{"compound": "orthorhombic Ag1 S2 Te1", "space_group": "Pmn2_1, #31", "method": "LDA", "remark": "doubtful: the average over energy may be far from the value at the Fermi level itself, and can even change the other way", "near-Fermi-level density of states (DOS, window half-width ≈ 0.2 eV) [states/eV per atom]": 0.211}
{"compound": "orthorhombic Nb1 Pd2", "space_group": "Immm, #71", "system": "+2.4% biaxial strain in (001), no Poisson relaxation", "method": "PBEsol", "near-Fermi-level density of states (DOS, window half-width ≈ 0.2 eV) [states/eV per atom]": 0.652, "average electron speed at the Fermi level [10⁵ m/s]": 5.193, "total energy per atom referenced to zero strain [meV atom⁻¹]": 26.26, "avg. in-plane stress (+ = tension) [GPa]": 10.75}